crystal	symmetry	case	functional	remark	result
BaPbCl<sub>4</sub>	P4/mmm	(1 0 1)-oriented surface, 12.2 Å film	rSCAN	doubtful: it includes the strain energy of another functional's geometry	E<sub>surf</sub> 0.19 J m-2
Mg<sub>4</sub>Sc<sub>5</sub>Rh	P4/mmm	(1 1 0)-oriented surface, 9.2 Å film	r2SCAN	-	nearest-neighbor distance averaged over all atoms 2.969 Å; slab thickness d between the centres of the outermost atoms 6.995 Å; shortest nearest-neighbor distance 2.578 Å
HfZrCS	R3m	(11-20) surface, 8.4 Å film	r2SCAN	-	work function Φ 3.49 eV
BaMg	P4/mmm	(1 1 0)-oriented surface, 12.2 Å film	rev-vdW-DF2	doubtful: it includes the strain energy of another functional's geometry	E<sub>surf</sub> 0.51 J m-2
BaMgAg2V2O8	P-3	-	SOGGA	-	computed maximum bandgap in the neighbourhood of the Fermi energy 2.639 eV; computed highest occupied to lowest unoccupied eigenvalue gap 2.639 eV
CrB-type vanadium monoboride	Cmcm	(1 0 0)-oriented surface, 6.0 Å film	LDA	-	E<sub>surf</sub> 4.96 J m-2
chalcopyrite copper gallium telluride	-	molybdenum substitutional on gallium, 1 in 10	r²SCAN+rVV10	doubtful: it includes the strain energy of another functional's geometry	energy of substitution 2.51 eV
La<sub>2</sub>YGa<sub>3</sub>N<sub>6</sub>	C2	-	vdW-DF	doubtful: it includes the strain energy of another functional's geometry	energy of mixing ΔE<sub>mix</sub> (reference states: LaGaN<sub>2</sub> and YGaN<sub>2</sub>, both in space group P3121) 4.444 meV/atom
ordered Rb<sub>1.5</sub>Li<sub>0.5</sub>AgSb	Pm	-	r2SCAN	-	average volume per atom 35.1 Å³ per atom
Y<sub>2</sub>ScIrGa<sub>3</sub>Ge<sub>2</sub>	Amm2	-	PET-MAD-S 1.6 (machine-learned potential)	-	average volume per atom 18.8 Å³ per atom
H<sub>6</sub>AsNO<sub>4</sub>	I-42d	sulfur substitutional on nitrogen, 1 in 4	r²SCAN+D3(BJ)-ATM	-	net spin magnetisation per cell 1 Bohr magnetons
orthorhombic Ti2TaMoAl8	Pmm2	Hg at the Al position (site 3 of 8), substituted fraction x = 1/16	PET-OMat-S (machine-learned potential)	-	energy of substitution 1.44 eV
γ-nickel	-	chromium substitutional, 1 in 27	OFR2	doubtful: it includes the strain energy of another functional's geometry	energy of substitution 0.27 eV
IrCu2	P-3m1	-	r²SCAN-L	-	heat of formation 0.05 eV atom⁻¹
RuRhAlSi	F-43m	neutral aluminum vacancy defect, 32-atom cell, from the pure elements	vdW-DF-cx	doubtful: it includes the strain energy of another functional's geometry	energy of formation 1.03 eV
LuAuAl	P31m	-	r²SCAN+rVV10+SOC	-	DOS within ~0.4 eV of E<sub>F</sub> 0.442 states/eV per atom